Calculated properties

hafnium(IV) oxide (HfO2) [#29], hafnium-site strontium (SrHf), charge -1, spin 1/2, about C1 symmetry, nucleus: Hf with 7 O at 2.02 to 2.27 Å, 4.0 Å from the atom with the most spin; HSE06 (remark: this charge is never the stable one; the electron may be partly the host's own; the isotropic part lacks core polarization); isotropic hyperfine coupling constant of ¹⁷⁷Hf 17.0 MHz; dipolar ¹⁷⁷Hf hyperfine coupling constant T (A∥ = a_iso + 2T) 4.78 MHz
Q³ α-cristobalite SiO2(101) surface (4.9 SiOH nm⁻²), band of the rock of CH2 bonded to two C (mixed with the bend of CH bonded to two C and Ir; the higher in wavenumber of 2 such; one mode per cell) at the reacting site after the step O-H* + Ir(MeCp)(chd) → O-Ir(chd)* + MeCpH (chd = 1,3-cyclohexadiene), 1.6 nm² per periodic cell; r2SCAN+rVV10 (remark: the product may have lower forms); participation of the named motion in the band 38 %